crystalline RuW on amorphous Al2O3 with 2 O/nm² between them by r2SCAN with HSE06 band edges (remark: a learned potential made the glass; doubtful) -> p-type barrier height 3.858 eV
amorphous Nb0.6Hf0.4O2.3 on GaN by r2SCAN with hybrid band edges (remark: a learned potential made the glass) -> valence-edge offset (barrier for holes from GaN into Nb0.6Hf0.4O2.3) 1.176 eV